First-principles data

When tetragonal In4La9 in No. 87 is calculated with r²SCAN, the intraband plasma frequency is 1.70 eV, the √⟨v_F²⟩ is 1.89 ×10⁵ m/s, the ρλ is 34.9 ×10⁻¹⁶ Ω m², the minimum plasma frequency is 1.59 eV, the Drude plasma energy (maximum over directions) is 1.75 eV and the ρ × λ (best axis) is 33.5 ×10⁻¹⁶ Ω m². We ran r²SCAN+U+rVV10 on tetragonal MnOCl3 in No. 136 and found that its μ_0M_s is 0.24 T and its spin polarization P at the Fermi energy is 100 %. When cubic PtCeSb in No. 216 is calculated with r²SCAN+rVV10, the dNN(Ce–Pt) is 2.91 Å and the dNN(Pt–Sb) is 2.91 Å. We ran r²SCAN+U on trigonal IrCoBaO6 in No. 149 and found that its electron DOS effective mass is 3.6 m₀, its effective DOS Nc (T = 300 K) is 1.7e+20 cm⁻³, its energy distance to the next-lowest conduction band with the same spin orientation is 0.05 eV, its hole eff. mass is 12 m₀, its valence band DOS mass is 18 m₀ and its valence band effective density of states Nv at 300 K is 1.9e+21 cm⁻³. When monoclinic Nb2TiS4 in No. 12 is calculated with r²SCAN, the intraband plasma frequency is 2.04 eV, the √⟨v_F²⟩ is 3.08 ×10⁵ m/s, the ρλ is 39.8 ×10⁻¹⁶ Ω m², the minimum plasma frequency is 1.07 eV, the Drude plasma energy (maximum over directions) is 2.77 eV and the ρ × λ (best axis) is 24.4 ×10⁻¹⁶ Ω m². We ran r²SCAN+U shifted to the HSE06 gap on trigonal FeKTeO6 in No. 149 and found that its ordinary index no at 589 nm (E ⊥ c) is 2.54 and its nc(589 nm) is 2.11. We ran r²SCAN on tetragonal Sn4Ag3PdLa2 in No. 115 and found that its average Bader charge of La is 1.57 e, its average Bader charge of Pd is -0.82 e, its average Bader charge of Ag is -0.61 e and its average Bader charge of Sn is -0.12 e. When orthorhombic KCrPO4F in No. 33 is calculated with r²SCAN+U, the effective hole mass along the crystallographic c axis is 6.7 m₀, the hole effective mass along b is 12 m₀ and the hole effective mass along a is 26 m₀. When tetragonal In5K3Se8 in No. 89 is calculated with r²SCAN+rVV10, the volume per atom is 27.7 A^3/atom. We ran r²SCAN on tetragonal Rh4LaAs3 in No. 123 and found that its real part ε1 of the complex permittivity for 633 nm light is -4.0 and its imaginary permittivity ε″ at 633 nm is 17. When monoclinic AlCuSeS in No. 9 is calculated with r²SCAN, the occupied S 3p band centre relative to the VBM is -4.44 eV. We ran r²SCAN on tetragonal Zn5TiMg4 in No. 123 and found that its energy width ΔE of the hyperbolic window is 0.00 eV and its average interband ε₂ between 800 and 2500 nm is 65. We ran r²SCAN+rVV10 on monoclinic PaCa2K3S6 in No. 12 and found that its number of electrons in occupied 3p states per K atom is 6.0, its occupied K 3p band centre relative to the VBM is -12.39 eV, its number of electrons in occupied 6d states per Pa atom is 2.8, its number of electrons in occupied 5f states per Pa atom is 1.7, its occupied Pa 5f band centre relative to the VBM is -0.59 eV and its number of electrons in occupied 3p states per S atom is 5.0. When rhombohedral Bi2CaSe4 in No. 166 is calculated with r²SCAN+rVV10, the energy spacing of the two uppermost valence bands is 0.69 eV. We ran r²SCAN+rVV10 on monoclinic Sr6As3N in No. 14 and found that its principal component of the electric field gradient at the nitrogen site is 1.23 ×10²¹ V/m², its N-site field-gradient asymmetry parameter is 0.74, its N NQCC (absolute value) is 0.609 MHz and its N NQR frequency ν_NQR (highest line) is 0.570 MHz. When triclinic C16H16CuN4O8 in No. 2 is calculated with HSE06, the magnitude of the largest Cu magnetic moment within atomic spheres is 0.77 μB. When TaFeCo in Imma is calculated with r²SCAN, the principal component of the electric field gradient at the tantalum site is -2.80 ×10²¹ V/m², the Ta-site field-gradient asymmetry parameter is 0.53, the Ta NQCC (absolute value) is 214 MHz, the Ta NQR frequency ν_NQR (highest line) is 44.6 MHz, the principal component of the electric field gradient at the iron site is -3.48 ×10²¹ V/m² and the Fe-site field-gradient asymmetry parameter is 0.58. When triclinic C7H8AgN3O4 in No. 2 is calculated with r²SCAN, the non-SOC r2SCAN band gap is 1.66 eV. We ran r²SCAN+rVV10 on monoclinic Rb6BrCl5 in No. 12 and found that its E_f is -2.23 eV/atom. When orthorhombic FeYBaO4 in No. 62 is calculated with r²SCAN+U, the band gap pressure coefficient is -1.8 meV/GPa, the computed band-gap deformation potential dE_g/d ln V is 0.25 eV, the computed direct-gap volume deformation potential aV is -0.76 eV, the slope of ln(magnetic moment) vs. ln(volume) is 0.14 and the hydrostatic bulk modulus is 140 GPa. We ran r²SCAN+rVV10 on orthorhombic Ba3TlI2 in No. 71 and found that its absorption cross section per particle volume (C_abs/V) for a small sphere immersed in water, 400 to 700 nm is 25 μm²/μm³ and its absorption cross section per particle volume (C_abs/V) for a small sphere immersed in water, 700 to 1350 nm is 12 μm²/μm³. We ran HSE06 on tetragonal TaLiK2O4 in No. 82 and found that its computed minimum direct band gap is 5.93 eV, its computed electronic band gap Eg with SOC included is 5.92 eV and its computed SOC-corrected minimum direct gap is 5.92 eV. When MoCrFe in Imma is calculated with r²SCAN, the E_f is 0.24 eV/atom. We ran r²SCAN+U on tetragonal TcFeSr2O6 in No. 87 and found that its μ_0M_s is 0.29 T and its spin polarization P at the Fermi energy is -100 %.